At the PET-OMat-S (machine-learned potential) level, V3Mo2Pd [P4/mmm] shows an elastic modulus C44 of 44.75 GPa, a Poisson's ratio νH in the Hill approximation of 0.365, a vL (polycrystal) of 5.671 km s⁻¹, a speed of sound (shear waves, polycrystal) of 2.618 km s⁻¹ and a Debye temperature (elastic) of 359.4 K. According to PET-MAD-S 1.6 (machine-learned potential), Ag8Cu [R-3, rhombohedral] has an elastic modulus C44 of 25.91 GPa, a Poisson's ratio νH in the Hill approximation of 0.343, a vL (polycrystal) of 3.611 km s⁻¹, a speed of sound (shear waves, polycrystal) of 1.764 km s⁻¹ and a Debye temperature (elastic) of 230.4 K.